Formula	Space group	System	Functional	Remark	Result
CoSnF6	I4/m	no spin	HSE	-	density of states within about 0.4 eV of the Fermi level 0.190 states/eV per atom
SrB2S4	R-3	under biaxial strain of +1% in the (0001) plane	DSH	-	computed band gap 4.86 eV
C4H6S4	P2_1/c	-	r2SCAN+D3(BJ)	-	shear modulus (Hill average) 5.93 GPa; Young's modulus (Hill average) 15.29 GPa; Poisson's ratio (Hill average) 0.290
YSc2ZnN	P4/mmm	-	MACE-MPA-0 (machine-learned potential)	without LO-TO splitting	highest zone-center phonon 383 cm-1